Simulation summary

| compound | symmetry | system | functional | remark | result |
|---|---|---|---|---|---|
| amorphous MgAl2O4 network | - | one He atom, static, min.-energy site, 1 cell, d(center–nearest atom) = 2.4 Å in pristine glass, min. contact d(He···O) = 2.46 Å | r²SCAN+rVV10 | a learned potential made the glass | guest harm. vib. freq. (highest, glass fixed) 410 cm⁻¹; 2nd highest harmonic frequency from the guest-only partial Hessian 320 cm⁻¹; 3rd highest harmonic frequency of the guest (host atoms fixed) 220 cm⁻¹ |
| wurtzite ZnO with Zr on 4.17% of the cation sites and compensating vacancies on 4.17% of the cation sites | - | stress-free, one quasi-random Zn44Zr2O48 cell | r²SCAN+rVV10 | this method missed its lab check | ε_∞ perpendicular to c 4.27; optical dielectric constant along the c-axis 4.34 |
| amorphous In-Ga-Zn oxide (In:Ga:Zn = 1:3:2) | - | In atom (with a share of the trapped electrons; neighbours O at 2.09, 2.18, 2.38 and 2.40 Å; nearest metal Zn at 2.88 Å; 1.54 Å from the defect) at an O vacancy (charge 0; the missing O was bonded to 1 In, 1 Ga and 2 Zn; nearest metals In at 1.5 Å, Zn at 1.8 Å, Ga at 2.0 Å, Zn at 2.5 Å and Ga at 3.6 Å) | HSE06 on r²SCAN geometries | such values missed their lab check, which had only other elements; a learned potential made the glass | ¹¹⁵In nuclear quadrupole coupling constant (C_Q) 316 MHz; quadrupolar asymmetry parameter η_Q 0.80 |
| α-Al2O3 | R-3c | Ca on Al's site next to Mg on Al's site, charge -1, spin 1/2, about C1 symmetry, nucleus: Al with 6 O at 1.82 to 1.98 Å, 1.92 Å from the atom with the most spin | r²SCAN on HSE06 geometries | the isotropic part lacks core polarization | ²⁷Al isotropic hyperfine coupling constant -14.7 MHz; ²⁷Al dipolar hyperfine coupling b (A_∥ = a_iso + 2b) 0.61 MHz |
| gas-phase protolysis Pt(CH3)3Cp + CH3OH → Pt(CH3O)(CH3)2Cp + CH4 | - | - | ωB97X-D3(BJ) | - | entropy of reaction at 298 K and 1 bar -37.3 J/(mol K) |
| amorphous indium-zinc oxide (1:3 In:Zn) | - | Zn atom (bonded to 4 O; 2.42 Å from the defect) at interstitial H (charge -1; as a hydroxyl; nearest metals Zn at 2.3 Å, Zn at 2.4 Å, Zn at 2.5 Å, Zn at 2.5 Å and Zn at 2.5 Å) | r2SCAN meta-GGA | not checked against measurements; a learned potential made the glass; it may ionize in a larger cell; metals trap two of the electrons, and in HSE06 such forms are almost never as stable as charge +1; without the cell's charged background, about 0.2 eV higher per unit of positive charge; with the core hole its sign may differ | initial-state ΔBE(Zn 1s) vs. the Zn mean in the defect-free film 0.19 eV; Zn 1s binding energy shift in the initial-state approximation, relative to the same atom without the defect 0.34 eV |
| initially bare Ge(100), with buckled dimers (p(2×2)), after adsorbing 4.7 I per nm² | - | reaction 1/2 I2(g) → I(surface), 1.28 nm² cell | HSE06//r²SCAN+rVV10 | r2SCAN+rVV10 missed its lab check on metals | mean differential reaction energy over the range from zero to this coverage -1.41 eV; incremental reaction energy, averaged from 3.1 per nm² up to this coverage -1.30 eV |
| wurtzite AlN with Ti on 2.08% of the cation sites and C on 2.08% of the anion sites | - | stress-free, one quasi-random Al47TiCN47 cell, lowest unconstrained path found for polarization reversal in 48 formula units | HSE06 on r²SCAN+rVV10 geometries | - | calculated E_g (at the transition state) 4.8 eV |